We ran HSE06 hybrid DFT on triclinic CsMg2RhSb3O11(OH) (space group #2) and found that its theoretical E_gap is 3.02 eV.
When rhombohedral yttrium bismuth telluride YBiTe3 (space group #148) is calculated with r2SCAN+rVV10, the theoretical E_gap is 1.11 eV.